Calculated properties

Crystal	Symmetry	System	Functional	Remark	Result
Ga3BP4	I-42m	at 3 GPa	MACE-MPA-0 (machine-learned potential)	-	mean atomic volume 17.6 Å³/atom
monoclinic OSe$_{2}$VY	C2/m	no spin	BEEF-vdW	-	DOS within ~0.2 eV of E$_{F}$ 1.357 states/eV per atom
rhombohedral Co$_{2}$Fe$_{2}$Si	R$\bar{3}$m	-	PBEsol+SOC	-	DOS within ~0.2 eV of E$_{F}$ 0.702 states/eV per atom; largest atomic spin magnetic moment 2.276 μB; highest atom-resolved orbital moment m$_{L}$ in absolute value 0.047 μB
Ca4N2HCl	R-3m	-	GW (G0W0 from r2SCAN)	-	calculated energy band gap 3.47 eV
triclinic C$_{18}$H$_{10}$Cl$_{2}$O$_{2}$Se$_{2}$	P$\bar{1}$	-	r2SCAN+D3(BJ)	-	longest Cl–X distance (X = first-shell neighbor) 1.738 Å
Cd3S2Se	R3m	-	DFT (PBEsol)	-	θ$_{D}$ from elastic constants 203.4 K
hexagonal CrMoP$_{2}$	P$\bar{6}$m2	P-6m2 order with 19% unlike pairs	vdW-DF-cx	doubtful: it includes the strain energy of another functional's geometry	total energy with respect to the P$\bar{6}$m2 configuration with 12% unlike-atom pairs -0.407 meV atom⁻¹
monoclinic AsSbTe$_{3}$	P2$_{1}$/m	-	HSE12	-	calculated minimum direct band gap 0.865 eV
tetragonal CsKSe$_{4}$Tl$_{2}$	I422	I422 order with 100% unlike pairs	HSE06 hybrid DFT	-	calculated energy band gap 2.02 eV
orthorhombic Co$_{7}$Ni$_{2}$	Immm	+1% biaxial strain in the (100) plane	r2SCAN meta-GGA	-	DOS within ~0.2 eV of E$_{F}$ 0.818 states/eV per atom; electron spin polarization in an energy window around E$_{F}$ -67.10 %; largest atomic spin magnetic moment 1.986 μB; strain energy per atom 2.979 meV atom⁻¹; direction-averaged in-plane stress σ$_{ip}$ (positive for tension) 4.296 GPa
Ga7AlTeSe7	P3m1	-	HSE06+D3	-	calculated minimum direct band gap 1.553 eV
hexagonal BaGe$_{2}$	P6/mmm	-	WC	-	DOS within ~0.2 eV of E$_{F}$ 0.518 states/eV per atom